Calculated properties

r2SCAN run on RhTa8, (110) thin film, roughly 14 angstroms thick finished: electronic density of states near the Fermi level (within about 0.2 eV) = 0.916 states/eV per atom
r2SCAN run on monoclinic AgAlO8Se2 [C2/m], Ta_Se center, 1 in every 8 substituted finished: net spin magnetic moment per cell = 1 μB, maximum site-projected spin moment = 0.367 μB
vdW-DF3-opt1 run on hexagonal molybdenum dinitride(11-20) surface [P-6m2], film 5.8 angstroms in thickness (remark: doubtful: it includes the strain energy of another functional's geometry) finished: surface energy γ = 3.44 J m⁻²
N12 run on cubic CoMnRuSn(110) surface [F-43m], film 4.3 angstroms in thickness finished: electronic density of states near the Fermi level (within about 0.2 eV) = 1.173 states/eV per atom, spin polarization P close to the Fermi level = 14.05 %, maximum site-projected spin moment = 2.729 μB
vdW-DF3-opt2 run on Y2RhSi3 [P63/mmc], Zr substituting for Y (next to 12 Si), 1 in 8 (remark: doubtful: it includes the strain energy of another functional's geometry) finished: substitutional energy = 0.49 eV
PBEsol run on orthorhombic AuCu2GaTe4 [Amm2] finished: calculated band gap = 0.00 eV
HSE06 run on tetragonal CCr2LaSi2 [P4/mmm] finished: magnetic moment = 0.58 μ_B/atom
vdW-DF2 run on YCo2In [Pmma] finished: electronic density of states near the Fermi level (within about 0.4 eV) = 1.228 states/eV per atom, spin polarization P close to the Fermi level = -48.46 %, maximum site-projected spin moment = 1.387 μB
r2SCAN run on rhombohedral AcBr6In2Rb [R3], Mg_In center (site 1 of 2), 1 in every 6 substituted finished: substitutional energy = -0.14 eV
r2SCAN-L run on rhombohedral Au3Sb2 [R-3m] finished: electronic density of states near the Fermi level (within about 0.2 eV) = 0.439 states/eV per atom
HSE06 run on montebrasite (AlHLiO5P), Sn_P center, 1 in every 4 substituted finished: a = 5.059 Å, lattice constant b = 5.465 Å, c-axis lattice parameter = 7.234 Å, average distance from the impurity site to the 4 nearest atoms = 1.977 Å, ΔV/V (per-atom volumes) = 6.068 %
PBEsol run on AgHf, (001) thin film, approximately 13 Å thick, with Ta on the outermost Hf sites finished: vacuum work function = 4.65 eV
r2SCAN+rVV10 run on D03 Fe3Ga [Fm-3m], Pb_Ga center, 1 in every 8 substituted finished: substitutional energy = 2.25 eV
OFR2 run on Sr2Cu4ZnSi3 [C222], As substituting for Si (4-fold site), 1 in 9 (remark: doubtful: it includes the strain energy of another functional's geometry) finished: substitutional energy = -0.55 eV
HSE06 run on monoclinic AuBaBiSe3(010) surface [P21/m], film 6.4 angstroms in thickness (remark: doubtful: the cells may differ in a second way, such as a distortion that only some of them made, so their differences needn't come from the stated change) finished: calculated band gap = 1.36 eV
mBEEF run on orthorhombic MgRhY [Pnma], Al_Mg center, 1 in every 8 substituted (remark: doubtful: it includes the strain energy of another functional's geometry) finished: substitutional energy = -0.79 eV